Simulation summary

Within DFT (r2SCAN), Pb<sub>3</sub>SnCGe<sub>3</sub> (P3m1) is found to have a frequency of the lowest Γ-point optical mode (negative values denote imaginary frequencies) of 25.15 cm^-1. Within TPSS, Au<sub>2</sub>GeTe<sub>3</sub> (Imm2) is found to have a calculated band gap of 0.00 eV. Within DFT (r2SCAN), YPd2In (P63/mmc) (at 9 GPa) (remark: without LO-TO splitting) is found to have an ω<sub>max</sub>(Γ) of 201 cm^-1. Within r2SCAN+rVV10, AlBN<sub>2</sub> (Cm) (at 3 GPa) is found to have a cell volume per atom of 8.8 Å³ per atom. Within DFT (PBEsol), AgGaSe2 (P3m1) is found to have a density of states within about 0.4 eV of the Fermi energy of 0.176 states/eV per atom. Ni<sub>4</sub>LuY<sub>3</sub>Sb<sub>4</sub> (P-43m) was studied in DFT (r2SCAN), where its cell volume per atom equals 20.9 Å³ per atom. Within DFT (r2SCAN), Hf2ZrN (Cmmm) (+2.4% uniaxial strain along [010]) is found to have a unit-cell parameter a of 4.815 Å, a b-axis lattice constant of 9.297 Å, a c-axis length of 3.193 Å, a D<sub>calc</sub> of 10.74 g/cm3, a mean nearest-neighbour (NN) spacing of 2.237 Å and a minimum distance from N to its nearest neighbors of 2.180 Å. Within HSEsol, Ag<sub>2</sub>RuSc<sub>3</sub> (P4/mmm) is found to have a bulk modulus K of 107 GPa. RhKO<sub>2</sub> (P6<sub>3</sub>/mmc) was studied in DFT (PBEsol) (remark: without LO-TO splitting), where its ω<sub>max</sub>(Γ) equals 524 cm^-1. Cu<sub>2</sub>SrSiS<sub>4</sub> (I-42m) was studied in r2SCAN+D3(BJ)-ATM, where its frequency of the lowest Γ-point optical mode (negative values denote imaginary frequencies) equals 58.40 cm^-1, its ⟨ε<sub>∞</sub>⟩ equals 6.386 and its zero-frequency electronic refractive index (directional average) equals 2.527. Cd5ZnTe4Se2 (Cm) was studied in hybrid DFT (HSE06), where its ΔH<sub>f</sub> equals -0.65 eV atom⁻¹. MgSrO<sub>2</sub> (P3<sub>1</sub>21) was studied in hybrid DFT (HSE06), where its cell volume per atom equals 15.3 Å³ per atom.